DFT results

Ge4Si3C (P3m1) / HSE12 / calculated band gap 0.0 eV
Cu3Pt (Pm-3m) / HSE12s / calculated band gap 0.0 eV [expt.: band gap 0 eV (ordered L1_2, metallic, no gap)]
KCuC2 (C2/m) / HSE06 hybrid DFT / calculated band gap 2.9 eV
ZrPtS3Te (P3m1) / optB88-vdW (remark: doubtful: the gap is so narrow that the bands may be crossed or inverted) / calculated band gap 0.1 eV